First-principles data

crystal	space group	method	remark	elastic stiffness constant C33 [GPa]	elastic stiffness constant C44 [GPa]	elastic stiffness constant C66 [GPa]	experimental value
fcc copper	-	RPBE	-	158	72.6	72.6	C44 = 75.4 GPa (fcc), C66 = 75.2 GPa (single crystal)
rhombohedral K2Ca(CO3)2	R-3m	r²SCAN+rVV10	-	57.7	12.3	46.1	-
monazite lanthanum phosphate	-	B3LYP	-	157	46.3	45.7	-
post-perovskite CaPtO3	-	SCAN	-	343	73.6	101	-
scheelite-type calcium molybdate	I41/a	PBE+D3	-	121	34.1	42.4	C33 = 128.2 GPa (tetragonal, single crystal, 298 K), C44 = 36.74 GPa (tetragonal, single crystal, 298 K), C66 = 45.1 GPa (single crystal)
monoclinic potassium lead chloride	P21/c	HSE06	it relaxed far from the starting structure	36.7	10.9	12.2	-
yttrium orthoaluminate perovskite	-	PBE0	-	389	146	171	-
zinc-blende gallium antimonide	F-43m	LAK	-	84.2	45.1	45.1	C44 = 43.2 GPa (ZnS type, single crystal, adiabatic)